{"compound": "V_O with 2 N substituting for 2 adjacent O, near the amorphous Al2O3/amorphous InGaZnO4 interface", "system": "within non-crystalline Al2O3, 5.1 Å from interface no. 1", "method": "TASK", "remark": "one site in one model; shallow levels aren't counted; the defect moves or rebonds away from this site; includes a wider rearrangement of the stack", "stable charge with the Fermi level at the VBM of amorphous InGaZnO4 [e]": 3, "stable charge with the Fermi level at the CBM of amorphous InGaZnO4 [e]": 0.00}
{"compound": "O vacancy near the amorphous SiO2/amorphous InGaZnO4 interface", "system": "a-InGaZnO4 side, 2.2 Å from interface 1, local coordination 1 Ga + 1 In + 1 Zn", "method": "HISS", "remark": "one site in one model; shallow levels aren't counted; a lower structure may be missing", "stable charge with the Fermi level at the VBM of amorphous InGaZnO4 [e]": 2, "stable charge with the Fermi level at the CBM of amorphous InGaZnO4 [e]": 0.00}
{"compound": "O_i near the a-HfO2/a-InGaZnO4 interface", "system": "d = 1.4 Å from interface 1 into a-InGaZnO4, bonding: 1 O (q = +2), 1 Ga + 3 Zn (q = -2)", "method": "TASK", "remark": "one site in one model; shallow levels aren't counted; includes a wider rearrangement of the stack; the defect moves or rebonds away from this site", "stable charge with the Fermi level at the VBM of amorphous InGaZnO4 [e]": 2, "stable charge with the Fermi level at the CBM of amorphous InGaZnO4 [e]": -2}